First-principles data

When the hydrogen interstitial (H_i) in LaCu4Al [Cmmm, #65] is calculated with r2SCAN, the H–host binding energy for a single guest atom is 0.26 eV, the ΔV on adding one H atom is 1.3 Å³ and the Δμ_tot of the cell upon incorporation of a single H atom is 0.00 μB.
When LiCd2InSe4 [Pmn2_1, #31] is calculated with HSE06, the theoretical band-gap energy is 2.13 eV.